First-principles data

formula, space group, system, functional, remark, result
TiB2, P6/mmm, "Sc migration by the vacancy mechanism, on Ti's site, paired with a vacancy of Ti", RPBE on r2SCAN geometries, the same calculation in r2SCAN missed its lab check; may not be converged with the cell's size, Q at fixed vacancy concentration 5.86 eV
monoclinic ZrO2, P2_1/c, "pair made of a La-for-Zr substitution and a N-for-O substitution, charge -1, spin 1/2, on the O site with 4 Zr at a mean 2.21 Å, about C1 symmetry, nucleus: O with 4 Zr at 2.12 to 2.36 Å, 2.6 Å from the atom with the most spin", r2SCAN on HSE06 geometries, this charge is never the stable one; in a test radical the isotropic part was over 25% off the all-electron value, ¹⁷O A_iso -16.3 MHz; electron–nuclear dipolar coupling constant T for ¹⁷O (A∥ = A_iso + 2T) -6.35 MHz
"the aqueous conversion of [Co(C5H7O2)(H2O)4]²⁺ (octahedral, singlet, ligand bound by 2 carbonyl O) to [Co(C5H7O2)(H2O)4]²⁺ (octahedral, quintet, ligand bound by 2 carbonyl O)", -, "ligand, in any protonation state: acetylacetonate", PBE0-D3(BJ)/SMD//B3LYP-D4 with no outer waters, not checked against measurements, standard-state Gibbs free energy change (25 °C) -37.7 kJ mol⁻¹
gas-phase ligand exchange NiH(tmeda)Cl + BH3 → NiH2(tmeda) + BH2Cl, -, tmeda: tetramethylethylenediamine, PW6B95-D3(BJ)//ωB97X-D3(BJ), not checked against measurements; the saddle lies below the separated products; a ground state's spin is unsure, activation enthalpy at 298 K relative to the separated reactants on the singlet surface 9.4 kJ mol⁻¹
"Si(NH2)F2-N(SiH3)2 + N(CH3)4⁺/OH⁻ reaction in water (Si–N cleavage, silicon nitride cluster model)", -, "with 3 extra waters treated explicitly, 1 mol L⁻¹ preassembled etchant, via an associative path other than the lowest path identified", ωB97M-V/C-PCM//B3LYP-D4, this method missed its lab check; ωB97M-V's Si-N barriers are far below those from measured etch rates, ΔG‡ at 25 °C (maximum rise in G from the reactants or any prior minimum) 76.5 kJ mol⁻¹
T-phase (P42/nmc) HfO2 (110) film with 6 layers of metal ions and vacuum on both sides, -, "indices for (a, b, c) = (3.6, 3.6, 5.2) Å, 2 NH3(ads) per 26 Å² on each side", HSE06 on r2SCAN+rVV10 geometries, not checked against measurements; it may have no barrier to the lower form; sensitive to the arrangement of H; only metastable; the k-mesh can miss a band edge, "electron affinity from the bulk CBM, averaged over both surfaces -0.04 eV"
Dy2O3, Ia-3, "Ag interstitial, Δμi = 0 for all elements, relative to the elemental phases", HSE06, a lower state may be missing; the guest may have taken a host atom's site; the guest's 4f shell is frozen; not checked against measurements, defect formation energy of the -1 charge state for EF at the valence band edge 9.62 eV
amorphous In-Ga mixed oxide with a molar In-to-Ga ratio of 3:1, -, "In atom (bonded to 5 O at 2.09 to 2.20 Å), pristine structure from quench run 8", r2SCAN, "such values missed their lab check, which had only other elements; a learned potential made the glass", ¹¹⁵In C_Q -164 MHz; EFG asymmetry parameter η 0.73
SiH(CH3)3* → SiH(CH3)2* + CH3* on Mo(110) precovered with 8.0 Cl atoms/nm², -, slab area 1.12 × 10⁻¹⁴ cm² per cell, rev-vdW-DF2, "this method missed its lab check on clean surfaces' barriers; the barrier may be too high, as the path starts above the reactants' lowest state; the layer rearranges into a higher form than its reference, and a lower one may exist", "transition-state energy relative to the adsorbed reactant 2.35 eV; TS energy vs. gas-phase reactant 1.99 eV; transition-state destabilization relative to the clean surface, both energies referenced to the gas (positive = less stable) 1.74 eV"
"hydroxylated α-Al2O3(1-102), with 4.1 terminal OH and 4.1 bridging OH per nm², after replacing 5.8 OH per nm² by F", -, "removal of one surface atom as AlF3(g), periodic surface cell, 1.22 nm² in area", RPBE//r2SCAN+rVV10, "not checked against measurements; a rebuilt layer, which a real surface needn't reach; an upper bound; the starting surface has a lower form", "removal energy at the easiest site found, with any ligands taken from the surface 3.72 eV"
bare anatase TiO2(101), -, "Cl atom (bonded to Si) of intact adsorbed SiHCl3, coverage 0.86 per nm²", r2SCAN ΔSCF on r2SCAN+rVV10 geometries, "its lab check passed, but had no case like this; at best metastable, as a reacted form is lower", BE(Cl 2p3/2) relative to E_vac of the surface prior to adsorption (single-line experimental calibration) 206.15 eV
rhombohedral BaTiO3, R3m, Ru on Ba's site, DD-RSH-CAM, a further charge may be stable, upper limit of the stable charge-state range 4 e
"NH/TiN(111) (1 ML, bulk-continuation N sites)", -, "surface N atom (bonded to 3 Ti, and to Al of the adsorbate; level with the adsorbate-free surface's top heavy atom) beside the adsorbed product of the step N-H* + AlMe3 → N-AlMe2* + CH4, coverage = 1.08/nm2", PBEsol ΔSCF on r2SCAN+rVV10 geometries, "its lab check passed, but had no case like this; an idealized termination; the product may have lower forms", "binding energy of the N 1s photoemission line (zero at the Fermi level, calibrated using one measured line) 396.11 eV; N 1s chemical shift referenced to the substrate's own N 1s line -1.32 eV"
amorphous indium gallium zinc oxide with an atomic ratio of In:Ga:Zn = 2:1:2, -, "O atom (bonded to 2 In, 1 Ga and 1 Zn; to 2 In and 1 Ga without the defect; 2.48 Å from the defect) at an O vacancy holding two H (charge 0; as two H on metals; the missing O was bonded to 1 In, 1 Ga and 1 Zn; nearest metals Ga at 1.7 Å, Zn at 2.1 Å, In at 2.2 Å, Zn at 3.4 Å and Ga at 3.5 Å)", r2SCAN, such values missed their lab check; a learned potential made the glass, ¹⁷O quadrupolar coupling constant C_Q 2.96 MHz; EFG asymmetry parameter η 0.28
am-InGaZnO4 with a surface OH concentration of 6.9 per nm², -, "N atom (bonded to 2 C and Ga, and to Ga of the surface) of intact adsorbed Ga(NMe2)3, coverage = 0.86/nm2", r2SCAN+rVV10, "one small patch, and a learned potential made the glass; the surface is metastable, as it has a lower form; a bond of the surface opens", internuclear distance of the nitrogen-carbon bond 1.48 Å; internuclear distance of the nitrogen-gallium bond 2.00 Å; adsorbate–surface N–Ga bond length 1.99 Å; height relative to the topmost heavy atom of the surface before adsorption 0.8 Å
LiIr3, Imm2, "Fuchs–Sondheimer p = 0, no grain-boundary scattering, averaged over orientations", r2SCAN + a Boltzmann size-effect model, not checked against measurements; its bulk resistivity comes from a calculation that missed its lab check, square-wire resistivity at 295 K and 5 nm linewidth 33.9 μΩ cm; square-wire resistivity at 295 K and 10 nm linewidth 24.9 μΩ cm; square-wire resistivity at 295 K and 20 nm linewidth 20.4 μΩ cm; square-wire resistivity at 295 K and 50 nm linewidth 17.9 μΩ cm
hydrogenated a-Si containing 10 atomic percent hydrogen (represented by H12Si108), -, "one Xe atom, guest stationary in the most stable position of one cell, its centre 2.34 Å from the nearest atom of the empty glass, nearest guest–host pair Xe–H at 2.60 Å", r2SCAN+rVV10, a learned potential made the glass, largest harmonic wavenumber of the guest species with the host immobilized 110 cm-1; 2nd highest guest harmonic frequency in the frozen-host approximation 70 cm-1; 3rd highest guest harmonic frequency in the frozen-host approximation 40 cm-1
gaseous PtH(CH3O)(CH3)2(CO), -, -, ωB97X-D3(BJ), "a species has a lower, rearranged form", dipole moment μ 2.14 D
"SiH2Cl2* dissociation to SiH2Cl* + Cl* over I-precovered (5.9 nm⁻²), Si-terminated C54-TiSi2(111)", -, slab area 1.36 × 10⁻¹⁴ cm² per cell, optB88-vdW//rev-vdW-DF2, the same calculation in rev-vdW-DF2 missed its lab check on clean surfaces' barriers; the layer has a lower arrangement that the search missed; the surface itself rearranges; counts from the reactant's rearranged layer; the saddle is mainly another motion than the bond's breaking, TS energy vs. gas-phase reactant 0.92 eV
Ruddlesden-Popper Sr5Sn4O13, -, "stress-free, space group Cmc21, the ideal Ruddlesden-Popper cell's axes a ≤ b, single domain at 0 K and fixed strain", PBEsol, not checked against measurements, static dielectric tensor component εaa 17.2; static dielectric tensor component εbb 17.2; static dielectric tensor component εcc 15.0
C monomer on monolayer MoSe2, -, -, PBEsol, "the same calculation in r2SCAN+rVV10 missed its lab check on barriers; the adatom is metastable, as it's lower once it enters or rearranges the surface; it may sink or react before it hops", "ΔE_hop, easy direction 2.084 eV"
HfF4(100), -, "ligand transfer F* + TiCl4 → Cl* + TiFCl3, which hands Cl to a top Hf atom (originally bonded to 6 F; already with 2 Cl in place of as many F), 1.52 nm² cell", r2SCAN+rVV10, other bonds change too, change in zero-point energy from the separated reactants to the separated products 0.00 eV
an O vacancy with added F near the interface of nitrided SiO2 on the polar faces of 4H-SiC, -, "0.9 Å into the amorphous SiO2 from interface 1, the Si face, (0001), of 4H-SiC against nitrided SiO2", HSE06, one site in one model; not checked against measurements, "Eb(F) at constant q = +1 (vs. free F atom, Eb > 0 means bound) 6.66 eV; Eb(F) at constant q = 0 (vs. free F atom, Eb > 0 means bound) 4.35 eV; binding energy of F relative to the gas-phase atom (Fermi energy at the valence-band maximum of 4H-SiC, positive if favourable) 6.20 eV; binding energy relative to an isolated F atom with the Fermi level at midgap of 4H-SiC (positive = bound) 5.12 eV; energy cost of removing the bound F as a free atom with EF at the conduction band edge of 4H-SiC 4.73 eV"
amorphous In-Ga-Zn oxide (In:Ga:Zn = 3:2:1), -, "Zn atom (bonded to 4 O; 2.09 Å from the defect) at an O vacancy (charge 0; the missing O was bonded to 1 In, 1 Ga and 1 Zn; nearest metals Zn at 2.1 Å, In at 2.3 Å, Ga at 2.5 Å, Ga at 2.6 Å and Zn at 3.2 Å)", r2SCAN, not checked against measurements; a learned potential made the glass; with the core hole its sign may differ, initial-state Zn 1s core-level shift (CLS) from the mean Zn binding energy in the defect-free film 0.07 eV; change in the atom's initial-state Zn 1s binding energy on introducing the defect 0.32 eV